Calculated properties

We ran HSE06 ΔSCF on r2SCAN+rVV10 geometries on a surface Si atom (bonded to 3 O, and to N of the adsorbate; 1.4 Å below the adsorbate-free surface's top heavy atom) beside the adsorbed product of the step OH* + aniline → NHPh* + H2O on α-cristobalite SiO2(101) with 4.9 single silanols per nm² (coverage 0.61 per nm²) (remark: its lab check passed, but had no case like this; the product may have lower forms) and found that its Si 2p3/2 BE (vs. E_vac of the adsorbate-free surface, one-point calibration to experiment) is 108.29 eV and its EB(Si 2p3/2) − EB(substrate Si 2p3/2) is -0.40 eV.